Computed values

When thermal ALD of Mo on Mo(111) from MoOCl4, then NH3 (doses: 10 Pa for 2 s then 100 Pa for 10 s, with 5 s purges) is calculated with a mean-field microkinetic model on r²SCAN+rVV10//rev-vdW-DF2 (worse than guessing on published processes) (remark: this model missed its lab check; saturation is unsure, as dense layers rebuild the surface; no growth of Mo, with solid MoN favoured; that may be false, as this functional puts deposition too far uphill), the net per-cycle Mo growth at 200 °C is 0.00 atoms/nm². When thermal ALD of MoSi2 on Si-terminated tetragonal MoSi2(112) from Mo(N(CH3)2)4, then SiH4 (doses: 10 Pa for 2 s then 100 Pa for 10 s, with 5 s purges) is calculated with a mean-field microkinetic model on optB88-vdW//rev-vdW-DF2 (worse than guessing on published processes) (remark: this model missed its lab check; growth from the precursor alone may be false; the model has no sink for the precursor's carbon, so any that stays limits growth; no growth of MoSi2, with solid Si3N4 favoured; that may be false, as this functional puts deposition too far uphill), the net per-cycle Mo growth at 100 °C is 0.00 atoms/nm² and the net per-cycle Si growth at 100 °C is 0.00 atoms/nm². When thermal ALD of Mo3Si on Si-terminated Mo3Si(110) from Mo((CH3)3CN)2(N(CH3)2)2, then SiH3N(CH3)2 (doses: 10 Pa for 2 s then 100 Pa for 10 s, with 5 s purges) is calculated with a mean-field microkinetic model on r²SCAN+rVV10//rev-vdW-DF2 (worse than guessing on published processes) (remark: this model missed its lab check; growth from the precursor alone may be false; the model has no sink for the precursor's carbon, so any that stays limits growth; saturation is unsure, as dense layers rebuild the surface; self-limited growth, off the film's composition, with solid Si3N4 favoured), the net per-cycle Mo growth at 300 °C is 0.45 atoms/nm² and the net per-cycle Si growth at 300 °C is 0.90 atoms/nm².